Computed values

PET-OMat-S+D3(BJ) (machine-learned potential) predicts that HfSn2S2Se4 in C2/m has a mean atomic volume of 24.6 Å³ per atom.
HSE06 gives a (100)-oriented surface of Mn1 Pt7 Si2 in I4/mmm (t_film = 3.9 Å) (remark: not the ground state) an electron work function of 5.08 eV.
r²SCAN predicts that SnGe6Si in I-4 has a strong-absorption onset (α = 10 μm⁻¹) of 1.540 eV, a reflectance at 589 nm of 44.97 %, an index of refraction n for 589 nm light of 4.452, an extinction coefficient κ (λ = 589 nm) of 1.625, an index of refraction n for 193 nm light of 0.878 and an extinction coefficient κ (λ = 193 nm) of 2.573.
r²SCAN predicts that a (110)-oriented surface of Pd2 Rh1 V2 in I4/mmm (t_film = 5.7 Å) has an electron work function of 4.66 eV.
LDA predicts that a (010)-oriented surface of ordered PbSe0.5Te0.5 in C2/m (t_film = 11.1 Å) (remark: doubtful: it includes the strain energy of another functional's geometry) has a surface energy of 0.51 J/m2.
r2SCAN+D3(BJ) gives a two-dimensional crystal of Te2 V3 in I4/mmm (2-layer stack) an electron work function of 3.95 eV.
r2SCAN+D3(BJ) predicts that an As substitutional on Se (As_{Se}) (site 9 of 9) in Mo1 S1 Se9 Ta4 in Cm (sublattice concentration 1/27) has a DOS within ~0.4 eV of EF of 0.595 states/eV per atom.
HSE06 predicts that a (11-20)-oriented surface of H1 I1 O1 Sr1 in P6_3mc (t_film = 6.3 Å) has a CBM depth below vacuum of 1.74 eV.